Task: estimate the r2SCAN+D3(BJ) result for CaClI in C2/m, no. 12.
Answer: incompressibility 15 GPa

Q: What does PBEsol give for Bi4Se3 in C2/m?
A: The incompressibility is 32 GPa.

Task: estimate the MACE-MPA-0 (machine-learned potential) result for BaHOBr in P6₃mc, no. 186.
Answer: incompressibility 29 GPa

Task: estimate the MACE-MPA-0 (machine-learned potential) result for La₃PdNi₂ in P4/mmm, no. 123.
Answer: incompressibility 58 GPa

Q: What does PET-OMat-S (machine-learned potential) give for Ag₇In in Fm3̄m, no. 225?
A: The incompressibility is 84 GPa.

Task: estimate the PBEsol result for Cr₂TaMoC₄ in P2/m, no. 10.
Answer: incompressibility 309 GPa

Task: estimate the HSE06 result for MgMn₂SSe₂ in Imm2, no. 44 (constrained to the MgZn₂SSe₂ lattice).
Answer: incompressibility 76 GPa

Q: What does LDA give for ordered In₀.₅Al₀.₅BN₂ in P3m1, no. 156?
A: The incompressibility is 232 GPa.

Task: estimate the SevenNet-l3i5 (machine-learned potential) result for MgZrAu in P6̄2m, no. 189.
Answer: incompressibility 98 GPa

Task: estimate the PET-OMat-S (machine-learned potential) result for Pt₂FeSi in Fmmm, no. 69.
Answer: incompressibility 174 GPa

Q: What does rigid-ion Morse (force field) give for Ba2TiGeO6 in P4/mmm?
A: The incompressibility is 175 GPa.

Q: What does PBEsol give for Ti3V3MoCo in R-3?
A: The incompressibility is 175 GPa.

Task: estimate the PBEsol result for Hf3Pd4Si4 in Immm.
Answer: incompressibility 185 GPa

Task: estimate the PET-OMat-S (machine-learned potential) result for Ru₆HfGe₄ in P6̄m2, no. 187.
Answer: incompressibility 205 GPa

Task: estimate the PBEsol result for Lu9ZnGa2 in Cmmm.
Answer: incompressibility 56 GPa

Task: estimate the PET-MAD-S 1.6 (machine-learned potential) result for ordered Ta₀.₅Nb₁.₅AsN in Cm, no. 8.
Answer: incompressibility 209 GPa